DFT results

ordered Ta₀.₂₅Nb₀.₇₅Bi [C2] / PBE / mixing energy relative to NbBi and TaBi in the I41md structure: -1.955 meV/atom